First-principles data

[r²SCAN+rVV10] In4I4Br (space group C2/m): density of electronic states at εF = 0.48 per eV per atom
[r²SCAN+rVV10] Sr3Pd2Bi4 (space group C2/m, no. 12): density of electronic states at εF = 0.21 per eV per atom
[r2SCAN meta-GGA] Mn2Co2Ir2AlSi (space group P-4m2, no. 115): density of electronic states at εF = 0.33 per eV per atom
[r²SCAN+rVV10] La4Si4I3 (space group C2/m): density of electronic states at εF = 0.27 per eV per atom
[r2SCAN meta-GGA] Ta5Co (space group C2/m, no. 12): density of electronic states at εF = 0.68 per eV per atom
[r2SCAN meta-GGA] Cu6Zn8Ge (space group R-3, no. 148): density of electronic states at εF = 0.26 per eV per atom
[r2SCAN meta-GGA] Ca2Zn2In (space group C2/m, no. 12): density of electronic states at εF = 0.57 per eV per atom
[r2SCAN meta-GGA] HfNb11 (space group Cmmm, no. 65): density of electronic states at εF = 1.40 per eV per atom